Computed values

ordered Sn0.5Ge0.5Te [Pmn2_1], Bi_Sn, 12.5% Bi substitution by rVV10 => density of states within about 0.4 eV of the Fermi level 0.140 states/eV per atom
intermetallic MnCo6Pt [P4/mmm] by PBE => density of states within about 0.4 eV of the Fermi level 1.446 states/eV per atom, spin polarisation near the Fermi level -20.81 %, largest spin moment on one atom 1.793 μB
CdSnGe2Te2 [R3m], neutral Sn_Te (next to 3 Cd), simulation box of 24 atoms by rev-vdW-DF2 => density of states within about 0.4 eV of the Fermi level 0.271 states/eV per atom
zirconium molybdenum carbide Zr4MoC5 [R-3m], W_Zr (site 1 of 2), 1/12 substitution by r2SCAN => density of states within about 0.4 eV of the Fermi level 0.254 states/eV per atom
Ta3CP2 [R32] by r2SCAN (remark: doubtful) => density of states within about 0.4 eV of the Fermi level 0.530 states/eV per atom
Pd2Si [Pnma], Cd substituting for Pd (4-fold site), 1 in 16 by PBE => density of states within about 0.4 eV of the Fermi level 0.243 states/eV per atom
titanium carbide Ti8C5 [R-3m] by PBEsol => density of states within about 0.4 eV of the Fermi level 0.491 states/eV per atom
B2 nickel monoaluminide, neutral N_i, simulation box of 32 atoms by optB88-vdW => density of states within about 0.4 eV of the Fermi level 0.389 states/eV per atom
tantalum niobium nitride Ta5NbN3 [Cm], O_N (site 2 of 2), 1/9 substitution by vdW-DF-cx => density of states within about 0.4 eV of the Fermi level 0.416 states/eV per atom
titanium molybdenum nitride TiMoN2 [Pmm2], neutral v_N (next to 4 Mo and 2 Ti), simulation box of 32 atoms by LDA => density of states within about 0.4 eV of the Fermi level 0.307 states/eV per atom
ordered WGe0.25Si1.75 [Amm2], Ga_Si (site 3 of 5), 1/14 substitution by PBE => density of states within about 0.4 eV of the Fermi level 0.199 states/eV per atom
intermetallic Fe2Co3Ni3 [Pmmm], Mn_Ni (site 3 of 3), 8.33% Mn substitution by r2SCAN+rVV10 => density of states within about 0.4 eV of the Fermi level 0.694 states/eV per atom, spin polarisation near the Fermi level -62.28 %, net spin moment of the cell 55.99 μB, largest spin moment on one atom 3.409 μB
HfSe2, P substituting for Se in a sheet, 5.56% P by LDA => density of states within about 0.4 eV of the Fermi level 0.238 states/eV per atom
intermetallic Ti2PtAu [P4/mmm] by PBEsol => density of states within about 0.4 eV of the Fermi level 1.107 states/eV per atom
Pt2Ni2SiGe3 [Pm], Pb substituting for Pt (next to 5 Ge, 4 Ni and 1 Si), 1 in 8 by r2SCAN+rVV10 => density of states within about 0.4 eV of the Fermi level 0.377 states/eV per atom
TaMoS4 [P-6m2], Te substituting for S (next to 3 Ta), 1 in 16 by r2SCAN => density of states within about 0.4 eV of the Fermi level 0.294 states/eV per atom